Formula  Symmetry  Theory  Remark  Excess of the least direct gap over the band gap by DD-r2SCANH [eV]
silver cadmium gallium sulfide AgCd2GaS4  I-42m  DD-r²SCANH with spin-orbit coupling  -  0.00
TiSiO4  F-43m  DD-r²SCANH  -  0.27
silver magnesium aluminum sulfide AgMg2AlS4  I-42m  DD-r²SCANH with spin-orbit coupling  -  0.21
Sb4SiSe8  F-43m  DD-r²SCANH with spin-orbit coupling  -  0.56
C3A (Ca3Al2O6)  R3c  DD-r²SCANH  -  0.03
rubidium metatitanate (Rb2TiO3)  Cmce  DD-r²SCANH with spin-orbit coupling  -  0.02
zinc indium oxide Zn2In2O5  R3m  DD-r²SCANH with spin-orbit coupling  -  0.00
ilmenite-type TlSbO3  R-3  DD-r²SCANH with spin-orbit coupling  -  0.25
Sb(BF4)F4  P2_1/c  DD-r²SCANH with spin-orbit coupling  -  0.00
silver titanium selenide Ag2TiSe3  C2/m  DD-r²SCANH with spin-orbit coupling  -  0.16
TlSmW2O8  C2/m  DD-r²SCANH  4f levels left out  0.09
Ba2CuO2Br  R-3m  DD-r²SCANH with spin-orbit coupling  -  0.00
C4P2F12  P-1  DD-r²SCANH  -  0.19
cesium tin selenide Cs2SnSe3  C2/m  DD-r²SCANH with spin-orbit coupling  -  0.00
rubidium yttrium telluride RbYTe2  P6_3/mmc  DD-r²SCANH with spin-orbit coupling  -  0.88
YTa(AsO4)2(SO4)  Cc  DD-r²SCANH with spin-orbit coupling  -  0.00